Simulation summary

YRhPO (space group P4/nmm); r²SCAN; zz component of the Y electric-field-gradient tensor in its principal axis system: 6.88 ×10²¹ V/m²; Y-site field-gradient asymmetry parameter: 0.00; zz component of the Rh electric-field-gradient tensor in its principal axis system: 2.29 ×10²¹ V/m²; Rh-site field-gradient asymmetry parameter: 0.00; zz component of the P electric-field-gradient tensor in its principal axis system: -2.89 ×10²¹ V/m²; P-site field-gradient asymmetry parameter: 0.00
SrSc2MgAu4 (space group R-3m); r²SCAN; zz component of the Sr electric-field-gradient tensor in its principal axis system: -2.84 ×10²¹ V/m²; Sr-site field-gradient asymmetry parameter: 0.00; abs(CQ) for Sr: 21.0 MHz; highest nuclear quadrupole resonance frequency of strontium: 3.49 MHz; zz component of the Sc electric-field-gradient tensor in its principal axis system: 3.64 ×10²¹ V/m²; Sc-site field-gradient asymmetry parameter: 0.00